Simulation summary

Si–O cleavage reaction SiF3–OTi(OH)3 + F⁻ in water (titanium silicate cluster model), 3 further explicit waters, etchant at 1 mol/L, an alternative to the lowest path found, associative path | LC-ωPBE-D3(BJ)/SMD//B3LYP-D4 (remark: this method missed its lab check; the metal has fewer neighbors than in many solids, so may react far more easily than its film; the metal may hold too few waters; forms with a further bridge, which can be much lower, were left out) | ΔG‡ at 25 °C (maximum rise in G from the reactants or any prior minimum) 52.5 kJ/mol